compound  case  functional  remark  result
charge-compensated Gd/Sc co-doped polar orthorhombic HfO2 (Pca2_1) with Gd on 6.25% and Sc on 6.25% of cation sites and vacancies on 3.12% of O sites  σ = 0, Hf28Gd2Sc2O62 SQS (one configuration), lowest path found for P reversal of 32 f.u., no constraint on the path  DFT-LDA  not checked against measurements  activation barrier for ferroelectric switching 28.3 meV per formula unit
polar orthorhombic (Pca21) Hf0.5Zr0.5O2 with Gd on 6.25% of the cation sites and compensating vacancies on 1.56% of the O sites  (001) film at -3% biaxial strain, one quasi-random Hf15Zr15Gd2O63 cell, uniform polarization reversal with the polar and spacer layers swapping roles  r²SCAN+rVV10  not checked against measurements  activation barrier for ferroelectric switching 56.4 meV per formula unit; ΔE between final and initial polarization states, E_final − E_initial, with dopants kept on their original sites 28.8 meV per formula unit; spontaneous polarization Ps (half the switched charge along c) 58.4 μC cm⁻²